Calculated properties

[r²SCAN+D3(BJ)] ordered Ga0.875Al0.125Se (space group P3m1): min. optical phonon freq. at Γ (imag. as negative) = 12.49 cm-1